Computed values

compound	space group	case	theory	result
KAcTe2	R-3m	-	r²SCAN	r2SCAN high-frequency relative permittivity 5.24
Pb3Ir2Te3	R-3	(3-1-24) surface	r2SCAN+rVV10	surface energy σ 0.97 J/m²
Ca₂PbO₄	Fd3̄m	-	the study of doping limits (r2SCAN, against HSE06's band edges)	lowest Fermi level attainable by p-type doping, referenced to the VBM 1.69 eV; n-type doping limit below the CBM -0.91 eV
Mn₁₀Zn₂C₅	C2/m	(101) facet	r²SCAN	surface energy σ 1.69 J/m²
MnCo₂B	Pnma	(201) facet	r²SCAN	E_vac − EF 4.40 eV
Na₆Sn₂(BO₃)₄(SO₄)	Fd3̄	F incorporated on the O sublattice	the study of a defect in HSE06 (on r2SCAN's structures)	defect acceptor charge transition level (CTL) relative to EV from the HSE06 hybrid functional 4.05 eV; HSE06 depth of the defect's deepest level from the nearer band edge 1.50 eV; EC − ED of the dopant (HSE06) 1.50 eV
InCrNbO₇	R3̄	-	r²SCAN	r2SCAN high-frequency relative permittivity 4.23
NbCl4	I4/mmm	-	G₀W₀@r2SCAN (with r2SCAN's spin-orbit coupling added)	minimum vertical band gap from one-shot GW with spin-orbit coupling 1.88 eV; calculated minimum direct gap minus fundamental gap from G0W0 with spin-orbit coupling 0.02 eV